Calculated properties

Q: What does derived from perturbation theory for the dielectric response (r2SCAN) give for monoclinic Hf2GeN2I4 (Pm)?
A: The birefringence within the layers is 0.274.

Task: estimate the derived from perturbation theory for the dielectric response (r2SCAN) result for orthorhombic SiOSe (Cmc21).
Answer: birefringence within the layers 0.514

Q: What does derived from perturbation theory for the dielectric response (r2SCAN) give for ε-gallium(II) selenide?
A: The birefringence within the layers is 0.000.

Q: What does derived from perturbation theory for the dielectric response (r2SCAN) give for orthorhombic magnesium chlorite (Ccce)?
A: The birefringence within the layers is 0.044.

Task: estimate the derived from perturbation theory for the dielectric response (r2SCAN) result for monoclinic CuAuH2S2 (P2/c).
Answer: birefringence within the layers 0.370

Task: estimate the derived from perturbation theory for the dielectric response (r2SCAN) result for beta-PbO (Pbcm).
Answer: birefringence within the layers 0.113

Q: What does derived from perturbation theory for the dielectric response (r2SCAN) give for monoclinic indium telluride chloride (C2/m)?
A: The birefringence within the layers is 0.364.

Task: estimate the derived from perturbation theory for the dielectric response (r2SCAN) result for orthorhombic MgI3(SCN) (Pmn21).
Answer: birefringence within the layers 0.994

Task: estimate the derived from perturbation theory for the dielectric response (r2SCAN) result for ScOBr (Pmmn).
Answer: birefringence within the layers 0.214

Q: What does derived from perturbation theory for the dielectric response (r2SCAN) give for monoclinic CuHS (P2/c)?
A: The birefringence within the layers is 0.225.

Task: estimate the derived from perturbation theory for the dielectric response (r2SCAN) result for triclinic silver tricyanomethanide (P-1).
Answer: birefringence within the layers 0.449

Q: What does derived from perturbation theory for the dielectric response (r2SCAN) give for monoclinic CdAlCl4 (C2/m)?
A: The birefringence within the layers is 0.082.